With r²SCAN, we obtain for Hf3SnO2 (C2/m) a density of 11.99 g/cm³, a mean distance to the nearest neighbour of 2.210 Å, a lattice constant a of 10.15 Å, a lattice constant b of 6.481 Å, a lattice constant c of 7.243 Å and a β of the conventional cell of 127.1 °.